* α-cristobalite SiO2(101) surface with 4.9 single silanol groups per nm², C atom (in C4H12NO3Si; bonded to 2 H, N and C) of the adsorbed product of the step O-SiH2(NEt2)* + O3 → O-SiH2(NEtCHMe-OOOH)* (earlier: SiH2(NEt2)2 binds at O-H and loses NEt2 as HNEt2), surface coverage 0.61 nm⁻²: r²SCAN ΔSCF on r²SCAN+rVV10 geometries (remark: not checked against measurements; the product may have lower forms) core-level C 1s binding-energy shift (relative to C bonded to 2 H, N and C in gaseous SiH2(NEt2)2) 0.24 eV, initial-state part of the C 1s shift (relative to C bonded to 2 H, N and C in gaseous SiH2(NEt2)2) 0.77 eV, final-state (screening) part of the C 1s shift (relative to C bonded to 2 H, N and C in gaseous SiH2(NEt2)2) -0.53 eV
* fluorinated monoclinic HfO2(-111), with 18.3 F per nm², C atom (bonded to 2 H, C and Al; one of 2 alike) of intact adsorbed AlEt3, coverage 0.76 per nm²: PBEsol ΔSCF on r²SCAN+rVV10 geometries (remark: not checked against measurements; the surface is metastable, as it has a lower form; partly dissociated, with a bond stretched by over 18%; a bond of the surface opens) core-level C 1s binding-energy shift (relative to C bonded to 2 H, C and Al in gaseous AlEt3) 0.11 eV
* hydroxylated (001) surface of anatase TiO2 with 4.7 terminal OH groups per nm², C atom (bonded to 3 H and N; one of 2 alike) of intact adsorbed 1,3-dimethylimidazol-2-ylidene, surface coverage 0.78 nm⁻²: HSE06 ΔSCF on r²SCAN+rVV10 geometries (remark: not checked against measurements; the real surface's full reconstruction is left out; at best metastable, as a reacted form is lower) core-level C 1s binding-energy shift (relative to C bonded to 3 H and N in gaseous IMe) -0.31 eV
* 4H-SiC, Vac_C–S_C, 4H polytype, charge +2, on the C site with 4 Si at 1.89 Å and the C site with 4 Si at 1.88 to 1.90 Å, atom: C with 4 Si at 1.88 to 1.94 Å, 3.0 Å from the defect: HSE06 ΔSCF on r²SCAN geometries (remark: such values missed their lab check) core-level C 1s binding-energy shift (relative to the same site in the perfect crystal) 0.95 eV, core-level C 1s binding-energy shift (relative to the mean over C's sites in the perfect crystal) 0.98 eV